First-principles data

Q: What does HSE06//r2SCAN+rVV10 give for the reaction OH(surface) + 1/2 F2(g) → F(surface) + 1/2 O2(g) + 1/2 H2(g) on hydroxylated monoclinic HfO2(001), with 7.6 bridging OH per nm², after replacing 3.8 OH per nm² by F (1.05 nm² cell) (remark: not checked against measurements)?
A: The mean energy change of the reaction on going from zero to this coverage is -0.76 eV.

Q: What does rev-vdW-DF2//r2SCAN+rVV10 give for the reaction F(g) → F(surface) on Al(110) + 13.3 F/nm² (adsorbed on the bare surface) (lateral cell area of 0.90 nm²) (remark: r2SCAN+rVV10 missed its lab check; a rebuilt layer, which a real surface needn't reach)?
A: The mean energy change of the reaction on going from zero to this coverage is -5.76 eV.